| formula | symmetry | theory | calculated E_gap [eV] |
|---|---|---|---|
| NaNbO2F2 | P2_1/c | GW (G₀W₀@r2SCAN) | 5.81 |
| NaGeBO4 | R3c | hybrid DFT (HSE06) | 5.19 |